First-principles data

With transition-state theory with Eckart tunneling on PBE0-D3(BJ)//ωB97X-D3(BJ), we obtain for the gas-phase conversion of MoO2I2 to MoO2(CH3O)I via protonolysis by CH3OH with release of HI (remark: the same calculation in ωB97M-V missed its lab check on rates) a log10 of the rate constant in cm³ molecule⁻¹ s⁻¹ (100 °C, high-pressure limit) of -19.8, a log10 of the rate constant in cm³ molecule⁻¹ s⁻¹ (200 °C, high-pressure limit) of -18.6, a log10 of the rate constant in cm³ molecule⁻¹ s⁻¹ (300 °C, high-pressure limit) of -17.8 and a log10 of the rate constant in cm³ molecule⁻¹ s⁻¹ (400 °C, high-pressure limit) of -17.2.